a single Mo adatom on one layer of pseudomorphic Pd on Cu(111) was studied in r²SCAN+rVV10 (remark: not checked against measurements; the search for paths was incomplete; a lower site may have been missed; the adatom is metastable, as it's lower once it enters or rearranges the surface; it may sink or react before it hops; a saddle lies slightly off the traced path; the adatom is partly embedded, or the surface buckles under it; functionals disagree on its spin; the added element's arrangement is assumed), where its hopping diffusion barrier in the easiest direction equals 0.098 eV and its barrier for exchange with a surface atom equals 0.253 eV.
Within RPBE, a single Co adatom on 1 ML pseudomorphic W/Mo(110) (remark: not checked against measurements; functionals disagree on its spin; the added element's arrangement is assumed) is found to have a hopping diffusion barrier in the easiest direction of 0.555 eV.
a single Rh adatom on W(110)-(2×1)-O with 0.5 ML of O in threefold hollow sites was studied in r²SCAN+rVV10 (remark: this method missed its lab check on barriers; the adatom is metastable, as it's lower once it enters or rearranges the surface), where its hopping diffusion barrier in the easiest direction equals 1.024 eV and its hopping diffusion barrier in the second easiest direction equals 1.730 eV.
Os/Os(0001), single adatom was studied in r²SCAN+rVV10 (remark: this method missed its lab check on barriers), where its hopping diffusion barrier in the easiest direction equals 0.758 eV.
Within RPBE, a single Cu atom adsorbed on Ta(100) (remark: the same calculation in r2SCAN+rVV10 missed its lab check on barriers) is found to have a hopping diffusion barrier in the easiest direction of 0.534 eV.
Within rev-vdW-DF2, one Rh adatom on Si(111):H (one H on each surface Si) (remark: the same calculation in r2SCAN+rVV10 missed its lab check on barriers; it lies within the top layers, so is no ordinary adatom) is found to have a hopping diffusion barrier in the easiest direction of 1.192 eV.
Within RPBE, a single Mo adatom on two layers of pseudomorphic Ir on Rh(111) (remark: not checked against measurements; the added element's arrangement is assumed) is found to have a hopping diffusion barrier in the easiest direction of 0.546 eV.
Within RPBE, a single Ag atom adsorbed on Co(0001) (remark: the same calculation in r2SCAN+rVV10 missed its lab check on barriers) is found to have a hopping diffusion barrier in the easiest direction of 0.035 eV.
an isolated Cu adatom on Ru(0001) with 25% Ga in the top layer was studied in RPBE (remark: not checked against measurements; the added element's arrangement is assumed), where its hopping diffusion barrier in the easiest direction equals 0.304 eV.
Within RPBE, a single Mo adatom on Nb(110) (remark: the same calculation in r2SCAN+rVV10 missed its lab check on barriers) is found to have a hopping diffusion barrier in the easiest direction of 0.400 eV.
a single Si adatom on Ag(111) was studied in r²SCAN+rVV10 (remark: this method missed its lab check on barriers), where its hopping diffusion barrier in the easiest direction equals 0.084 eV and its barrier for exchange with a surface atom equals 0.629 eV.
a single Si atom adsorbed on Ir(111) was studied in r²SCAN+rVV10 (remark: this method missed its lab check on barriers), where its hopping diffusion barrier in the easiest direction equals 0.350 eV.
a single Zr adatom on monolayer MoS2 was studied in rev-vdW-DF2 (remark: the same calculation in r2SCAN+rVV10 missed its lab check on barriers; the adatom is metastable, as it's lower once it enters or rearranges the surface; it may sink or react before it hops; assumes that the spin changes freely along the path), where its hopping diffusion barrier in the easiest direction equals 0.659 eV.
Within PBEsol, a single Pd adatom on uncoated GaN(10-10) (remark: the same calculation in r2SCAN+rVV10 missed its lab check on barriers) is found to have a hopping diffusion barrier in the easiest direction of 0.447 eV and a hopping diffusion barrier in the second easiest direction of 0.734 eV.